DFT results

## Al4SeS3 (No. 1), on the lattice of Ga4SeS3
r2SCAN0 results
calculated smallest direct gap: 2.758 eV